Simulation summary

tetragonal LaIrPdGa2 in P4/nmm by r²SCAN → colour CIELAB (L*) 76, colour CIELAB (a*) 3, colour CIELAB (b*) 1, colour CIELAB (C*) 3
orthorhombic GaBi in Fmmm by r²SCAN+rVV10 → plasma frequency 8.63 eV, rms Fermi velocity 13.3 ×10⁵ m/s, resistivity times mean free path 9.16 ×10⁻¹⁶ Ω m², lowest plasma frequency 7.09 eV, highest plasma frequency 9.33 eV, resistivity times mean free path along best axis 7.85 ×10⁻¹⁶ Ω m²
SrCaPd2Zn2 in P-3m1 by r²SCAN → states at the Fermi level per eV per atom of its element (Sr 4d) 0.40, states at the Fermi level per eV per atom of its element (Ca 3d) 0.30, states at the Fermi level per eV per atom of its element (Pd 4d) 0.11, states at the Fermi level per eV per atom of its element (Zn 3d) 0.006
tetragonal La2InSn8 in P4/mmm by r²SCAN → formation energy -0.34 eV per atom
tetragonal MgZrPt4Zn2 in P4/mmm by r²SCAN (remark: elastically unstable) → density 13.6 g/cm³
rhombohedral LaFe2Si in R3m by r²SCAN → magnetisation 0.57 T, spin polarisation at Fermi level -54 %
monoclinic MnFe6Al3 in P2_1/m by r²SCAN → elastic constant (C46) -22.7 GPa
alpha-Na2CuP2O7 by r²SCAN → magnetic moment 0.08 μB per atom
monoclinic SrAu4Zn in C2/m by r²SCAN → states at the Fermi level 0.32 per eV per atom
BiRuO4 in C2/c by r²SCAN → bulk modulus 103 GPa
tetragonal EuWO4 in I4_1/a by r²SCAN → electron mass (in the ab plane) 1.5 m_e, electron mass (along c) 8.0 m_e
monoclinic K2Ag2TeO6 in C2/m by r²SCAN → distance to the next valence band of its spin 0.02 eV